Li2WO3(TeO3) (P21/c, No. 14)
functional: DFT (r2SCAN)
electron effective mass: 3.70 m₀

Sr6Au5Sb (Immm, No. 71)
functional: DFT (r2SCAN)
mean atomic volume: 28.7 Å3/atom

Ca4RhZn3 (Pmm2)
functional: DFT (r2SCAN)
color coordinate L*: 83
CIELAB a* (+ red, − green): 0.00
CIE 1976 b* coordinate: 6
chroma (C*_ab): 6

protactinium pentachloride (C2/c, No. 15)
functional: r²SCAN+rVV10
elastic stiffness constant C46: 1.2 GPa

TaVO4 (P2/c, No. 13)
functional: r²SCAN+U
modulus of the V atomic spin moment with SO coupling: 1.53 μB

CuCoF4 (I4/mcm, No. 140)
functional: r²SCAN+U shifted to the HSE06 gap
n_∞: 1.57
ε_∞: 2.47
RI at 589 nm: 1.58
static electronic birefringence: 0.029
birefringence at 589 nm: 0.032
Abbe number V_d: 71

BaRhAl9 (P63/mmc, No. 194)
functional: DFT (r2SCAN)
mean Bader effective charge Q_B of Ba: 1.12 e
mean Bader effective charge Q_B of Rh: -4.82 e
mean Bader effective charge Q_B of Al: 0.41 e

Ca4Pd (Ibam, No. 72)
functional: DFT (r2SCAN)
Ca 3d partial density of states at the Fermi level per eV per Ca atom: 0.55
Pd 4d partial density of states at the Fermi level per eV per Pd atom: 0.21